Crystal  Space group  System  Theory  Remark  Quadrupole coupling eQVzz/h of ⁶⁹Ga [MHz]  Net spin on the atom (in its Voronoi cell) [electrons]
wurtzite GaN  -  titanium interstitial (Ti_i), charge +3, spin 1/2, about Cs symmetry, nucleus: Ga with 4 N at 1.84 to 2.04 Å and 1 Ti at 2.51 Å, 2.51 Å from the atom with the most spin, mean of 2 alike  r2SCAN on HSE06 geometries  -  -50.2  0.006
monoclinic InGaZnO4  P2/m  manganese-for-gallium substitution (MnGa), Ga and Zn ordered in rows, charge +1, spin 3/2, about Cs symmetry, nucleus: Ga with 4 O at 1.88 to 1.90 Å, 3.15 Å from the atom with the most spin  r2SCAN on HSE06 geometries  -  -8.60  0.005
beta-Ga2O3  -  nitrogen–vacancy complex (NO–VO), charge 0, spin 1/2, on the O site with 3 Ga at a mean 1.91 Å and the O site with 4 Ga at a mean 2.01 Å, about Cs symmetry, nucleus: Ga with 3 O at 1.85 to 1.88 Å, with the most spin  r2SCAN on HSE06 geometries  this charge is never the stable one  16.4  0.471